Simulation summary

orthorhombic Ir₂Rh(001) surface in Immm, No. 71, 8.1 Å film
functional: optB86b-vdW
electronic density of states near the Fermi level (within about 0.2 eV): 1.382 states/eV per atom